| formula | space group | system | functional | result |
|---|---|---|---|---|
| Rh5Pt2 | I4/mmm | - | PBEsol | average DOS within approximately ±0.2 eV of the Fermi level 1.448 states/eV per atom; Voigt–Reuss–Hill shear modulus 140.5 GPa; Young's modulus (Voigt–Reuss–Hill average) 363.5 GPa; elastic stiffness constant C11 523.3 GPa; elastic stiffness constant C12 146.4 GPa; elastic stiffness constant C13 216.8 GPa |
| D022 Pt₃V(100) slab | I4/mmm | 7.7 Å thick film | PBEsol | average DOS within approximately ±0.2 eV of the Fermi level 1.131 states/eV per atom; spin polarisation of the electronic states near the Fermi level 10.12 %; maximum local spin moment 0.852 μB |
| Rh₃Ti₂ | - | film with its surfaces parallel to the (001) planes, ~8 Å thick | r2SCAN | average DOS within approximately ±0.2 eV of the Fermi level 0.976 states/eV per atom |
| SbSe₂ | R3̄m | 2D form, 2-layer-thick film | PBEsol+D3(BJ) | average DOS within approximately ±0.2 eV of the Fermi level 0.651 states/eV per atom |